First-principles data

At the DFT (LDA) level, ordered In₀.₅Ga₀.₅As₀.₅Sb₀.₅ (P4/mmm, tetragonal) shows a near-Fermi-level density of states (DOS, window half-width ≈ 0.2 eV) of 0.529 states/eV per atom and a Fermi velocity averaged over the Fermi surface of 8.547 10⁵ m/s.
At the hybrid DFT (HSE06) level, Nb₁₀Sn₇ intermetallic (P-31m, trigonal) (on the lattice of Nb10Pb7) shows a calculated electronic band gap of 0.0 eV.
At the rev-vdW-DF2 level, TiMn₂Se₆ (titanium manganese selenide) (P-3m1, trigonal) (at 1 GPa) shows a calculated electronic band gap of 0.0 eV.
At the DFT-PBEsol level, SmNi₃B₂ (samarium nickel boride) (P6/mmm, hexagonal) shows a heat of formation of -0.4 eV atom⁻¹.
According to BLYP, CoRh4 (I4/m) has a net magnetic moment μ of 0.5 Bohr magnetons per atom.
At the SOGGA level, ZnSn2Se3 (Immm) shows a heat of formation of -0.4 eV atom⁻¹.
According to hybrid DFT (HSE06), ordered WSnS₂.₅Se₁.₅ (P3m1, trigonal) has a calculated electronic band gap of 0.0 eV.
According to HSE12s, zinc-blende cadmium selenide (F-43m, cubic) has a calculated direct band gap of 1.611 eV and a directionally averaged hole effective mass (harmonic mean) of 0.278 m_0. Experimentally, it has a band gap of 1.7 eV (sphalerite, 300 K, direct). Experimentally, CdSe (wurtzite, P63mc) has a hole mass of 0.63 m_e (density-of-states, valence band v1).
According to HSE06+D3, Si₂H₂Cl₄ (P2₁/c, monoclinic) (at 1 GPa) has a length of lattice vector a of 6.994 Å, a unit-cell parameter b of 6.364 Å, a c of 8.253 Å, a D_calc of 1.879 g/cc, a nearest-neighbor distance averaged over all atoms of 1.755 Å and a shortest Si–X distance (X in the first shell) of 1.470 Å.
According to SevenNet-l3i5 (machine-learned potential), PrAg₇O₁₂ (praseodymium silver oxide) (Im-3, cubic) (+1.5% uniaxial strain along [110]) has a V/N of 13 Å³ per atom.
At the DFT-PBEsol level, Ge₂Sn₄Se₅Te (P3m1, trigonal) shows a heat of formation of -0.3 eV atom⁻¹.
At the hybrid DFT (HSE06) level, GeTi₄S₇Se₃ (P3m1, trigonal) (on the lattice of GeSn4S7Se3) shows a calculated electronic band gap of 0.5 eV.
According to r2SCAN+rVV10, C₃H₆CrN₂O₆ (P2₁/m, monoclinic) has a heat of formation of -0.5 eV atom⁻¹.
At the SevenNet-0 (machine-learned potential) level, Pd₂CoSn intermetallic (F-43m, cubic) shows a V/N of 16 Å³ per atom.
At the hybrid DFT (HSE06) level, Ti6Ga2O (Fm-3m) shows a K0 of 151 GPa.
According to rev-vdW-DF2, SnZr₂Te₃Se₃ (P3m1, trigonal) has a near-Fermi-level density of states (DOS, window half-width ≈ 0.2 eV) of 0.266 states/eV per atom.
At the HSE06+D3 level, ordered GaTe₀.₅Se₀.₅ (P-6m2, hexagonal) shows a D_calc of 5.135 g/cc, a nearest-neighbor distance averaged over all atoms of 2.507 Å, a length of lattice vector a of 3.923 Å and a c of 33.58 Å.
At the vdW-DF-C09 level, BaSn intermetallic (P6₃/mmc, hexagonal) (on the lattice of BaBi) shows a calculated electronic band gap of 0.0 eV.
According to DFT (r2SCAN), HgMg₂S₂Te (P3m1, trigonal) (+0.5% uniaxial strain along [0001]) has a length of lattice vector a of 4.229 Å, a c of 20.86 Å, a D_calc of 4.532 g/cc, a nearest-neighbor distance averaged over all atoms of 2.532 Å, a shortest Te–X distance (X in the first shell) of 2.710 Å and a distance from tellurium to the furthest atom in its first coordination sphere of 2.847 Å.
According to hybrid DFT (HSE06), Au₂Co₂TeO₆ (C2/m, monoclinic) has a highest spin moment of any atom of 2.710 μB.
According to DFT-PBEsol, Cd₃Ga₃Si₂SbO₁₄ (P321, trigonal) has a V/N of 12 Å³ per atom.
According to r2SCAN+D3(BJ), CaSbSe3 (R-3) (on the lattice of CaSbS3) has a nearest-neighbor distance averaged over all atoms of 2.558 Å and a mean radius of the first coordination shell around the selenium site of 2.468 Å.
At the r2SCAN+SOC level, ZrPd₅Ga intermetallic (P4/mmm, tetragonal) (+2% uniaxial strain along [001], other dimensions held) shows a near-Fermi-level density of states (DOS, window half-width ≈ 0.2 eV) of 0.169 states/eV per atom, a strain energy of 4.182 meV atom⁻¹ and a uniaxial normal stress (compression negative) of 4.031 GPa.
At the DFT-PBEsol level, Ba₂UAg₂S₅ (barium uranium silver sulfide) (C2/m, monoclinic) shows a net magnetic moment μ of 0.2 Bohr magnetons per atom.
At the hybrid DFT (HSE06) level, Pb2CdBeS4 (P3m1) shows a calculated electronic band gap of 1.3 eV.
At the DFT (r2SCAN) level, Ba₄Pt₂AuZn intermetallic (P-6m2, hexagonal) (+1.6% biaxial strain in the (11-20) plane) shows a V/N of 40 Å³ per atom.
At the DFT (LDA) level, KBaAs (F-43m) (remark: doubtful) shows a direction-averaged optical dielectric constant of 6.454 and a directionally averaged long-wavelength refractive index of 2.540.
According to r2SCAN+rVV10, CsAcTe₂ (cesium actinium telluride) (P6₃/mmc, hexagonal) has a calculated direct band gap of 2.476 eV.
At the DFT (r2SCAN) level, alpha-Mg2V2O7 (P21/c) (-3% uniaxial strain along [010]) shows a strain energy of 4.796 meV atom⁻¹ and a uniaxial normal stress (compression negative) of -4.325 GPa.
According to AM05, Mo₃Au intermetallic (Pm-3n, cubic) has a V/N of 16 Å³ per atom.
According to Hartree-Fock, MoAlF6 (Fm-3m) has a net magnetic moment μ of 0.4 Bohr magnetons per atom.
At the DFT (r2SCAN) level, ZrSn₃S₄Te₄ (C2, monoclinic) shows a near-Fermi-level density of states (DOS, window half-width ≈ 0.4 eV) of 0.312 states/eV per atom.